Simulation summary

Crystal; Space group; Case; experiment; Theory; Remark; Result
MgNi₂Si₂; I4/mmm; In_{Si} center, 1-in-10 replacement; -; r2SCAN+rVV10; -; energy of substitution 1.53 eV
SrSe2; C2/c; -; -; r2SCAN+rVV10; -; "calculated largest energy gap near the Fermi level 0.870 eV; calculated energy separation between the highest filled and lowest empty states 0.870 eV"
PtOF₂; -; Se_{F} center (2-fold site) in a sheet, 1-in-16 replacement; -; r2SCAN; -; "M_tot per cell 1 Bohr magnetons; largest atomic spin magnetic moment 0.532 Bohr magnetons"
MgTiZn2; -; (110) film, about 9 Å thick, with Ag for the outermost Mg; -; r2SCAN; doubtful; work function φ 4.11 eV
Li3ClI2; Imm2; neutral Ar interstitial, 30-atom cell, from the pure elements; -; PET-OMat-S (machine-learned potential); -; formation enthalpy 1.10 eV
ordered W₀.₂Mo₀.₈Se₂; Cm; 2D form, 1-layer slab; -; HSE06+D3(BJ); -; EA 3.76 eV
RuCo3; P-3m1; (10-10) surface, 8.9 Å film; -; r2SCAN; -; work function φ 4.77 eV
Mg₄Co(001); C2/c; 11.7-Å-thick slab; -; HSE06; -; "density of electronic states g(E) within roughly 0.2 eV on either side of the Fermi level 0.337 states/eV per atom; spin polarisation near the Fermi level 13.76 %; largest atomic spin magnetic moment 1.777 Bohr magnetons"
Bi₂Se₃O₁₀; C2/c; Ge_{Se} center (4-fold site), 1-in-6 replacement; -; WC; -; "M_tot per cell 2 Bohr magnetons; largest atomic spin magnetic moment 0.232 Bohr magnetons"
Mg2VO4; Fd-3m; Cd substituting for V, 1 in 4; -; AM05; -; "density of electronic states g(E) within roughly 0.4 eV on either side of the Fermi level 0.248 states/eV per atom; spin polarisation near the Fermi level 62.77 %; M_tot per cell 1.001 Bohr magnetons; largest atomic spin magnetic moment 0.468 Bohr magnetons"
Pb₄SnSe₂Te₃; Imm2; V_{Se}⁰ center (site 1 of 2), 30-atom cell, μ_i = μ_i(pure element); -; r2SCAN; -; formation enthalpy 2.54 eV
TiNi₈; I4/mmm; -; -; r2SCAN; -; calculated E_g 0.00 eV
TlCdCrCl6; P312; (11-20) surface, 6.5 Å film; -; PBEsol; -; EA 5.46 eV
ScRuPtSn(100); I4̄m2; 4.3-Å-thick slab; -; PBEsol; -; E_surf 1.57 J/m2
Ga₆PSb₅; Pmm2; Cd_{Ga} center (site 3 of 4), 1-in-24 replacement; -; r2SCAN; doubtful; energy of substitution 0.69 eV
Mg3S2Se; Immm; (100) surface, 5.6 Å film; -; r2SCAN+SOC; -; calculated minimum direct band gap 1.114 eV
Ti₃Co₂Al₃; P6̄2m; -; -; TM; doubtful: it includes the strain energy of another functional's geometry; formation energy per atom -0.46 eV/atom
calcium iridate (CaIrO₃); Pnma; (001) face, 10.5-Å-thick slab; -; r2SCAN; -; work function φ 4.64 eV
KCrSeTe; R3m; -; -; r2SCAN; -; formation energy per atom -0.95 eV/atom
La₅Sb₃Br; P6₃/mcm; Hᵢ⁰ center, 36-atom cell, μ_i = μ_i(pure element); -; r2SCAN; -; formation enthalpy -0.19 eV
Sc₃GeS₂(001); Immm; 5.6-Å-thick slab; -; PBEsol; -; work function φ 2.90 eV
Mn; I-43m; Ag substituting for Mn (site 4 of 4), 1 in 29; -; PBEsol; doubtful: the cells may be in different spin or electronic states, so their differences needn't come from the stated change; "density of electronic states g(E) within roughly 0.4 eV on either side of the Fermi level 1.308 states/eV per atom; spin polarisation near the Fermi level 2.91 %; M_tot per cell 6.931 Bohr magnetons; largest atomic spin magnetic moment 2.249 Bohr magnetons"
SrNiTeO₆(112̄0); P312; 7.5-Å-thick slab; -; r2SCAN+rVV10; doubtful: the cells may be in different spin or electronic states, so their differences needn't come from the stated change; E_surf 1.65 J/m2
manganese ditelluride (MnTe₂); Cmcm; Cᵢ⁰ center, 24 atoms per supercell; -; rVV10; -; max. displacement of host atoms 0.397 Å
Ta₂NbWCo₈; P3m1; Cᵢ⁰ center, 36-atom cell, μ_i = μ_i(pure element); -; r2SCAN; -; formation enthalpy 0.85 eV
CaCuBi(101̄0); P6₃mc; 15.9-Å-thick slab; -; r2SCAN; -; EA 3.74 eV
NbPtGe; Pnma; (010) surface, 3.9 Å film; -; HSE06; doubtful: it includes the strain energy of another functional's geometry; E_surf 1.87 J/m2
orthorhombic AISe; -; -; AgInSe2 (I-42d): formation enthalpy -0.6265 eV/atom; r2SCAN+rVV10; -; formation energy per atom -0.50 eV/atom
CaHgO₂(112̄0); P6₃/mmc; 3.6-Å-thick slab; -; r2SCAN; -; EA 2.39 eV
SrSc2In3; P4/mmm; Ag substituting for In (14-fold site), 1 in 12; -; HSEsol; -; density of electronic states g(E) within roughly 0.4 eV on either side of the Fermi level 0.480 states/eV per atom
Nb6IrAu; Pm-3; -; -; HSE06; -; "Γ-point frequency of the computational cell's topmost phonon branch 288.2 cm⁻¹; Voigt-Reuss-Hill Poisson ratio ν_VRH 0.305; isotropic aggregate V_P 5.563 km/s; isotropic aggregate V_S 2.945 km/s; Debye characteristic temperature from elastic data 379.9 K"
CaNiPN(100); P4/nmm; 5.4-Å-thick slab; -; r2SCAN+rVV10; -; density of electronic states g(E) within roughly 0.2 eV on either side of the Fermi level 0.329 states/eV per atom